DFT results

Within PET-OMAD-S (machine-learned potential), tetragonal ordered Rb2Te0.5Se0.5 (P4/mmm, #123) (remark: without LO-TO splitting) is found to have a highest phonon wavenumber at q = 0 (without LO–TO splitting) of 96 1/cm.
Within HSE06+D3, triclinic HHgCl3 (P-1, #2) (remark: without LO-TO splitting) is found to have a highest phonon wavenumber at q = 0 (without LO–TO splitting) of 2805 1/cm.